DFT results

amorphous SiO2 with 4.1 OH per nm², reaction O-H* + Ru(tmm)(CO)3 → O-Ru(CO)3(tmm·H)* (Ru(tmm)(CO)3 = tricarbonyl(trimethylenemethane)ruthenium) at a full inhibitor layer of 1,2,4-triazole (bound by triazole + OH* → C2H2N3* + H2O; 3.4 per nm²), 1.45 nm² cell / optB88-vdW//r2SCAN+rVV10 (remark: not checked against measurements; an unconfirmed saddle; one patch of a glass that a learned potential made; the slab has a lower form) / apparent barrier (transition state vs. separated reactants): 1.33 eV / transition-state energy relative to the adsorbed state: 2.10 eV / TS energy on the inhibited surface relative to that on the uninhibited surface, each at its best site: 1.43 eV
amorphous In-Ga-Zn oxide (In:Ga:Zn = 5:1:6), O atom (neighbours Zn at 1.94 Å (which has 4 O), Zn at 2.01 Å (5 O), Zn at 2.04 Å (4 O), In at 2.05 Å (4 O)), defect-free, quenched sample 4, 1 eV broadening, energy scale calibrated to ZnO's measured peak / r2SCAN with a full core hole (remark: not checked against measurements; a learned potential made the glass) / O K-edge XAS peak cross-section (1st of 3 peaks): 1.22 Mb / maximum cross-section σ_max of O K-edge absorption peak 2 of 3: 0.59 Mb / oxygen K-edge X-ray absorption cross section at peak 3 of 3: 0.42 Mb
Ga–NH₃ bond cleavage in gas-phase Ga(NH₃) / B2GP-PLYP-D3(BJ)//ωB97X-D3(BJ) (remark: not checked against measurements) / dissociation energy at 0 K: 0.36 eV
sinoite (Si₂N₂O), oxygen-vacancy pair (ON–VN), charge +1, spin 1/2, about C1 symmetry, nucleus: Si with 1 O at 1.62 Å and 3 N at 1.71 to 1.73 Å, 3.0 Å from the atom with the most spin / PBEsol on HSE06 geometries (remark: this charge is never the stable one; the isotropic part lacks core polarization) / isotropic ²⁹Si hyperfine parameter A_iso: -20.2 MHz / A_dip(²⁹Si) (A∥ = A_iso + 2A_dip): -1.55 MHz
atomic O adsorbed on chlorinated rutile TiO2(110), with 2.6 terminal Cl and 2.6 bridging Cl per nm², coverage 0.87 per nm² / rev-vdW-DF2//r2SCAN+rVV10 (remark: not checked against measurements; depends on the slab's thickness; a bond of the surface opens) / adsorption energy (negative if bound): -3.46 eV / Ead referenced to 0.5 O₂: -0.37 eV
the reaction Ti(CH3CH(CH3)O)3(NH)* + H* → Ti(CH3CH(CH3)O)2(NH)* + CH3CH(CH3)OH* on N/Ti-terminated TiN(100) / rev-vdW-DF2 (remark: the saddle is only one stage's, and another may be higher; DFT didn't follow the whole path) / Ti-O bond length in the transition state (breaking bond): 3.71 Å / dTS(O-H), forming bond: 0.99 Å / magnitude of the imaginary frequency at the transition state in the rigid-slab approximation: 44 cm^-1 / Bader charge on the adsorbate in the transition state (net): -0.59 e / ZPE(TS) − ZPE(reactant state): 0.16 eV
bare CoSi₂(111) slab whose topmost trilayer is Si–Co–Si, N atom (bonded to 2 C and Ta; N-C 1.46 Å, N-Ta 2.04 Å; one of 3 alike) of intact adsorbed Ta(NMe2)5, adsorption density 0.91 nm⁻² / r2SCAN+rVV10 (remark: at best metastable, as a reacted form is lower) / height h above the top non-H atom of the adsorbate-free slab: 3.6 Å
gaseous CH2Cl, name: chloromethyl radical / ωB97M-V//ωB97X-D3(BJ) (remark: not checked against measurements) / ionisation energy (vertical): 8.79 eV / EA (vertical): 0.02 eV / negative-ion vertical detachment energy: 1.62 eV
low-density amorphous InGaZnO₄ (4.75 g/cm³), O atom (bonded to 2 Ga and 1 Zn; 2.74 Å from the defect) at an O vacancy holding one H (charge +1; as H on metal; the missing O was bonded to 2 In and 1 Ga; nearest metals Ga at 1.9 Å, In at 2.1 Å, In at 2.5 Å, Ga at 3.3 Å and In at 3.7 Å) / r2SCAN meta-GGA (remark: not checked against measurements; a learned potential made the glass; without the cell's charged background, about 0.2 eV higher per unit of positive charge; with the core hole its sign may differ) / initial-state oxygen 1s core-electron binding energy minus its mean value in the film without defects: 0.43 eV / defect-induced initial-state shift in the O 1s binding energy of the same atom: 0.26 eV
gaseous Ni(CO)(PF3), name: carbonyl(trifluorophosphine)nickel / ωB97M-V//ωB97X-D3(BJ) / C-centred 2p character of the orbital holding the additional electron in the structurally relaxed anion: 34 % / P-centred 3p character of the orbital holding the additional electron in the structurally relaxed anion: 26 % / O-centred 2p character of the orbital holding the additional electron in the structurally relaxed anion: 11 % / F-centred 2p character of the orbital holding the additional electron in the structurally relaxed anion: 4 % / added-electron orbital character not attributable to occupied free-atom shells (geometry-optimized anion): 19 % / √⟨r²⟩ of the excess-electron orbital at the anion's equilibrium structure: 2.3 Å
clean Mo(110) surface, reaction OctPO3H2 → C8H18O3P* + H* (by O-H scission; OctPO3H2 = octylphosphonic acid), 1.54 nm² periodic slab, gas held at 10 Pa / transition-state theory on r2SCAN+rVV10 (remark: this method missed its lab check on sticking probabilities; crowded by its periodic images) / log10(net TOF / s⁻¹) at 150 °C, without competing reactions: 4.3 / log10(net TOF / s⁻¹) at 250 °C, without competing reactions: 4.2 / log10(net TOF / s⁻¹) at 350 °C, without competing reactions: 4.2 / log10(net TOF / s⁻¹) at 450 °C, without competing reactions: 4.1
Al [Fm3̄m], (111)[112̄] shear superimposed on a constant hydrostatic tensile stress of 2 GPa, other stress components relaxed, stress and strain relative to the hydrostatic state / r2SCAN meta-GGA (remark: not checked against measurements; in r2SCAN an instability sets in before the peak) / τ_ideal (true shear stress, first peak): 3.81 GPa / engineering shear strain at peak shear stress: 19.2 %
metathesis reaction PtCl₂(CO)₂ + SiH₂I₂ → PtClI(CO)₂ + SiH₂ClI in the gas phase / ωB97X-D3(BJ) / first reactant's reacting Pt–Cl bond length: 2.28 Å / Mayer bond index for the Pt-Cl bond that reacts in the first reactant: 0.81 / q(Pt) (Hirshfeld, reactant 1): 0.33 e / bond distance d(Si–I) (reactant 2, reacting bond): 2.41 Å / Mayer bond order in reactant 2 of the Si–I bond involved in the reaction: 1.18 / Hirshfeld partial charge on the Si atom of the second reactant: 0.24 e
neutral Ru atom interacting with a neutral Ba atom in vacuum, energies in the center-of-mass system, collision at zero impact parameter, lowest state found / scalar-relativistic Hartree-Fock (remark: not checked against measurements) / r_min at 3 eV: 2.046 Å / r_min at 10 eV: 1.738 Å / r_min at 30 eV: 1.490 Å / r_min at 100 eV: 1.223 Å / r_min at 300 eV: 0.983 Å / r_min at 1000 eV: 0.721 Å
the reaction CHCCHCHCCHC* → CCHCHCCHC* + CH* on Ru(10-11) / RPBE//rev-vdW-DF2 (remark: no saddle, as the path falls straight to the products) / energy of the highest point on the proposed path relative to the adsorbed reactant: 0.28 eV
C [Fd-3m], interstitial C next to interstitial C, in its lowest form at each charge / HSE06 hybrid DFT / (0/−1) charge transition level above the VBM: 4.87 eV / linear pressure coefficient of ε(0/-1) − E_VBM: 11 meV/GPa / linear pressure coefficient of E_CBM − ε(0/-1): -6 meV/GPa